| Formula | Space group | Case | Method | Remark | net magnetization [μB per atom] |
|---|---|---|---|---|---|
| CdMnTe2 | Cmmm | +2% biaxial strain in the (100) plane, other dimensions held | DFT (PBEsol) | - | 0.00 |
| CsCrP2Se7 | C2 | +1% uniaxial strain along [100] | PBEsol+U | - | 0.27 |
| CrF7Li2Zn | Ima2 | - | DFT (r2SCAN) | - | 0.27 |
| Cr2Fe2Li3O8 | C2/m | - | DFT (r2SCAN) | - | 1.00 |
| CoCuLa2Sb4 | P-4m2 | - | DFT (PBEsol) | - | 0.10 |
| FeLaZn2 | P4/mmm | - | RPBE | not the ground state | 0.52 |
| Co5Ru | P2/m | uniaxial strain ε = +1% along [010] | DFT (PBE) | - | 1.40 |
| FeMnNi | Fmm2 | - | DFT (PBEsol) | - | 0.00 |
| MnZrPTe2 | - | sheet | DFT-LDA | - | 0.34 |
| Co3Fe5NiPt | Amm2 | - | DFT (PBE) | - | 1.88 |
| MoReTe4 | P-6m2 | - | rev-vdW-DF2 | - | 0.07 |
| Mn2CoGaN | P4/mmm | +6.75% shear strain between [100] and [001] | DFT (PBE) | - | 0.60 |
| CrFeGe2Rh4 | R-3m | - | PW91 | - | 0.96 |
| Co8Nb3Ti | P-4m2 | - | DFT (PBE) | doubtful | 0.25 |
| PdCo3 | R-3m | - | WC | - | 1.36 |
| Sr2FeP2O8 | C2/m | - | DFT (r2SCAN) | - | 0.00 |
| Sr2FeNbO6 | P4/mmm | - | DFT (PBE) | - | 0.39 |
| Fe2Rh8As3P2 | R-3m | - | DFT (PBE) | - | 0.18 |
| Ba2CoNiSe4 | P4mm | - | DFT (r2SCAN) | - | 0.29 |
| As2FeRbZr | I-4m2 | spins antiparallel between neighbouring (101) planes | DFT-LDA | - | 0.00 |
| CaFe2O8Sb3 | Ama2 | - | PBE+U | - | 0.00 |
| MoReS4 | P-6m2 | - | rev-vdW-DF2 | - | 0.07 |
| FeRu | Cmmm | at p = 16 GPa | DFT-LDA | - | 1.40 |
| silver chromite (AgCrO2) | C2/m | - | DFT-LDA | - | 0.00 |
| MoS6TaZr | - | atomically thin sheet, in the MoZrTaSe6 lattice | DFT (r2SCAN) | - | 0.33 |
| FeMnPt2 | Pmmm | - | DFT (PBE) | not the ground state | 1.89 |
| CoCuPt | P3m1 | - | WC | - | 0.63 |
| AgAs2CuMn2 | Pm | +1.5% [100] uniaxial strain, lateral dimensions fixed | DFT-LDA | - | 0.00 |
| Co3Mn2Pd | P3m1 | applied [0001]–[11-20] shear of +6.75% | DFT (PBEsol) | - | 0.89 |
| F4KNaNi | Fmm2 | at p = 5 GPa | DFT (PBE) | - | 0.00 |
| FeO6Sn2Ta | Fm-3m | - | WC | not the ground state | 0.49 |
| Fe6Ge3LiSi | R3m | -3.6% [0001] uniaxial strain, lateral dimensions fixed | DFT (PBE) | - | 0.82 |